| crystal | symmetry | method | DOS at E_F [per eV per atom] |
|---|---|---|---|
| orthorhombic InCo2La2 | Pbam, No. 55 | DFT (r2SCAN) | 0.69 |
| monoclinic AlTi4Sb | C2/m, No. 12 | DFT (r2SCAN) | 0.68 |
| trigonal Rh3HfMg2 | P-3m1, No. 164 | DFT (r2SCAN) | 0.28 |
| orthorhombic Sn3InLa4 | Pmm2, No. 25 | DFT (r2SCAN) | 0.61 |
| orthorhombic RuBa3N3 | Cmcm, No. 63 | DFT (r2SCAN) | 0.18 |
| orthorhombic ScCuRbS3 | Cmcm, No. 63 | DFT (r2SCAN) | 0.50 |
| Pd6In2Bi | P-62m | DFT (r2SCAN) | 0.36 |
| SnTaS3 | Pnma | r2SCAN+rVV10 | 0.38 |